DFT results

r²SCAN on r²SCAN+rVV10 geometries run on hydroxylated (1̄11) surface of monoclinic HfO₂ with 2.3 terminal and 2.3 bridging OH groups per nm², C atom (in C4H12N2Sn; bonded to 3 H and N; one of 4 alike) of the adsorbed product of the step O-H* + O-Sn(NMe2)3* → (O)2Sn(NMe2)2* + HNMe2 (earlier: Sn(NMe2)4 binds at O-H and loses NMe2 as HNMe2), adsorbate coverage of 0.76 per nm² (remark: the product may have lower forms) finished: Bader charge of C (ground state) = 0.28 e, Bader charge of C (with the core hole, counting its charge) = -0.81 e, adsorbate's gain of Bader electrons with the core hole (which overstates the charge transfer) = 0.18, range of the initial-state C 1s shifts over the like atoms (highest less lowest) = 0.35 eV
transition-state theory on r²SCAN+rVV10 run on bare α-quartz SiO2(0001), closed by siloxane bridges, etch step (*O)2SiF2 + HF(g) + H2O(g) → (*O)SiF3 + *OH + H2O(g) (HF breaking the Si-O back bond, with H2O as the proton's relay; once the site has reacted with 2 HF), 1.44 nm² cell (remark: this method missed its lab check on barriers; the products lie above the transition state) finished: log10 of the rate constant of crossing the barrier in s⁻¹ (from the adsorbed state, 25 °C) = 5.3, log10 of the rate constant of crossing the barrier in s⁻¹ (from the adsorbed state, 250 °C) = 7.3, log10 of the rate constant of crossing the barrier in s⁻¹ (from the adsorbed state, 600 °C) = 8.3